Calculations on a neutral Sr vacancy (8-fold site) in Cl<sub>2</sub>Fe<sub>2</sub>O<sub>4</sub>Sr<sub>3</sub> [No. 139] (33-atom cell, from the pure elements) with GGA-PBEsol yield a ΔE<sub>f</sub> of 4.30 eV.

With r²SCAN+D3(BJ), we obtain for a neutral O vacancy (site 2 of 4) in As<sub>2</sub>NaO<sub>7</sub>Sc [No. 5] (33-atom cell, from the pure elements) a ΔE<sub>f</sub> of 2.64 eV.

Calculations on a neutral oxygen-site vacancy (next to 2 Al) in LaAlGeO5 [C2/c, #15] (32-atom cell, from the pure elements) with AM05 (remark: doubtful: it includes the strain energy of another functional's geometry) yield a ΔE<sub>f</sub> of 6.39 eV.

With r²SCAN+SOC, we obtain for a neutral Sb vacancy (site 2 of 2) in In<sub>3</sub>NPSb [No. 8] (36-atom cell, from the pure elements) (remark: doubtful: it includes the strain energy of another functional's geometry) a ΔE<sub>f</sub> of 0.74 eV.

Calculations on a neutral K self-interstitial in K<sub>2</sub>Te<sub>2</sub>Zn [No. 15] (30-atom cell, from the pure elements) with r²SCAN+D3(BJ) yield a ΔE<sub>f</sub> of 1.05 eV.

With r²SCAN+SOC, we obtain for a neutral Mg vacancy (next to 1 In, 7 Mg and 5 Zn) in InMg<sub>3</sub>Zn [No. 12] (30-atom cell, from the pure elements) (remark: doubtful: it includes the strain energy of another functional's geometry) a ΔE<sub>f</sub> of 0.63 eV.

With r²SCAN+rVV10, we obtain for neutral antisite Co on the Ni sublattice in CoGa<sub>6</sub>Ni<sub>2</sub> [No. 164] (36-atom cell, from the pure elements) a ΔE<sub>f</sub> of 0.64 eV.

Calculations on a neutral Ru vacancy (4-fold site) in Ru<sub>3</sub>V<sub>2</sub> [No. 139] (25-atom cell, V-rich) with MS0 (remark: doubtful: it includes the strain energy of another functional's geometry) yield a ΔE<sub>f</sub> of 1.33 eV.

Calculations on a neutral Hf vacancy (site 2 of 4) in Hf<sub>4</sub>N<sub>8</sub>Nb<sub>3</sub>Ta [No. 6] (32-atom cell, from the pure elements) with HSE06 (remark: doubtful: it includes the strain energy of another functional's geometry) yield a ΔE<sub>f</sub> of 3.95 eV.

With GGA-PBEsol, we obtain for a neutral Pd vacancy in GePdPt [No. 157] (27-atom cell, from the pure elements) a ΔE<sub>f</sub> of 1.03 eV.

Calculations on a neutral Zn vacancy in C<sub>2</sub>SV<sub>4</sub>Zn [No. 187] (32-atom cell, from the pure elements) with BEEF-vdW yield a ΔE<sub>f</sub> of 2.20 eV.

With mBEEF, we obtain for neutral antisite Ag on the In sublattice (site 2 of 2) in AgIn<sub>3</sub>Ti<sub>12</sub> [No. 123] (32-atom cell, from the pure elements) (remark: doubtful: it includes the strain energy of another functional's geometry) a ΔE<sub>f</sub> of 0.91 eV.

With PET-OMAD-S (machine-learned potential), we obtain for neutral antisite Au on the Ag sublattice in AgAu<sub>2</sub>Te<sub>4</sub> [No. 15] (28-atom cell, from the pure elements) a ΔE<sub>f</sub> of -0.18 eV.

With optB88-vdW, we obtain for neutral antisite Pt on the Bi sublattice (site 2 of 2) in Bi<sub>3</sub>Pd<sub>12</sub>Pt [No. 123] (32-atom cell, from the pure elements) (remark: doubtful: it includes the strain energy of another functional's geometry) a ΔE<sub>f</sub> of 0.00 eV.

With r²SCAN, we obtain for a neutral Mg vacancy in Al<sub>3</sub>Mg<sub>2</sub>Ni [No. 194] (36-atom cell, from the pure elements) a ΔE<sub>f</sub> of 1.40 eV.

With GGA-PBEsol, we obtain for a neutral Pd vacancy (site 3 of 4) in HfPd<sub>9</sub>Sn<sub>2</sub> [No. 123] (24-atom cell, from the pure elements) a ΔE<sub>f</sub> of 1.51 eV.

With r²SCAN+SOC, we obtain for a neutral Y vacancy (next to 1 Au and 1 O) in Y4AuGaO [P21/m] (28-atom cell, from the pure elements) (remark: doubtful: it includes the strain energy of another functional's geometry) a ΔE<sub>f</sub> of 2.97 eV.

With GGA-PBEsol, we obtain for neutral antisite In on the Ag sublattice (site 2 of 2) in Ag<sub>2</sub>InSr<sub>5</sub> [No. 69] (32-atom cell, from the pure elements) (remark: doubtful: a label or description may not fit the structure that was computed) a ΔE<sub>f</sub> of -0.13 eV.

Calculations on a neutral Hg-on-Se antisite (next to 1 Hg and 3 Zn) in Hg3Zn3S4Se2 [Cm] (36-atom cell, from the pure elements) with r²SCAN (remark: doubtful: it includes the strain energy of another functional's geometry) yield a ΔE<sub>f</sub> of 3.17 eV.

Calculations on neutral antisite Ag on the Te sublattice (site 2 of 2) in Ag<sub>5</sub>BiTe<sub>6</sub> [No. 12] (36-atom cell, from the pure elements) with rMS-RPBEl (remark: doubtful: it includes the strain energy of another functional's geometry) yield a ΔE<sub>f</sub> of 0.63 eV.

Calculations on neutral antisite Hf on the Co sublattice (site 2 of 3) in Co<sub>2</sub>FeHf<sub>3</sub> [No. 164] (36-atom cell, from the pure elements) with r²SCAN yield a ΔE<sub>f</sub> of 3.18 eV.

Calculations on the neutral rubidium self-interstitial in TiLiRb<sub>2</sub>Cl<sub>6</sub> [P-3m1] (30-atom cell, from the pure elements) with MACE-MPA-0+D3(BJ) (machine-learned potential) yield a ΔE<sub>f</sub> of -0.20 eV.

Calculations on neutral antisite Pt on the Ca sublattice in CaPt<sub>2</sub>Y [No. 123] (32-atom cell, from the pure elements) with GGA-PBEsol yield a ΔE<sub>f</sub> of 1.73 eV.

Calculations on a neutral Hf vacancy (next to 1 C and 3 N) in Hf2CN [R3m] (28-atom cell, from the pure elements) with r²SCAN+SOC (remark: doubtful: it includes the strain energy of another functional's geometry) yield a ΔE<sub>f</sub> of 3.89 eV.